HCHO adsorbed on the Ru(0001) surface by detailed balance with unit sticking on r2SCAN+rVV10//rev-vdW-DF2 (remark: the same calculation in rev-vdW-DF2 missed its lab check on binding energies) => log10 of the desorption rate constant in s⁻¹ (200 °C) 0.8, log10 of the desorption rate constant in s⁻¹ (300 °C) 3.6, log10 of the desorption rate constant in s⁻¹ (400 °C) 5.6
Mo(110) slab with adsorbed atomic Cl by detailed balance with unit sticking on r2SCAN+rVV10//rev-vdW-DF2 (remark: the same calculation in rev-vdW-DF2 missed its lab check on binding energies) => log10 of the desorption rate constant in s⁻¹ (200 °C) -33.6, log10 of the desorption rate constant in s⁻¹ (300 °C) -25.2, log10 of the desorption rate constant in s⁻¹ (400 °C) -19.3
chd adsorbed on Si-terminated hexagonal MoSi2(10-11), chd: 1,3-cyclohexadiene by detailed balance with unit sticking on r2SCAN+rVV10//rev-vdW-DF2 (remark: the same calculation in rev-vdW-DF2 missed its lab check on binding energies) => log10 of the desorption rate constant in s⁻¹ (200 °C) 0.6, log10 of the desorption rate constant in s⁻¹ (300 °C) 3.6, log10 of the desorption rate constant in s⁻¹ (400 °C) 5.6
TiF₃(ads) on TiSi₂(021) (C49 structure, Si termination, a < c < b) by detailed balance with unit sticking on rev-vdW-DF2 (remark: this method missed its lab check on binding energies; the surface itself rearranges) => log10 of the desorption rate constant in s⁻¹ (200 °C) -6.2, log10 of the desorption rate constant in s⁻¹ (300 °C) -2.0, log10 of the desorption rate constant in s⁻¹ (400 °C) 0.9